{"formula": "silicon carbide (SiC)", "sg": "P63mc", "case": "cleavage on the (01-12) plane, 4H phase, two C-terminated surfaces formed by splitting a single atomic layer between them", "xc": "PBEsol on rescaled r2SCAN geometries", "remark": "not checked against measurements; this cut was chosen for its relaxed work, and a flat one may break fewer bonds", "peak cohesive stress in unrelaxed cleavage, approximated by the stress at r2SCAN's peak-stress opening [GPa]": 73.2}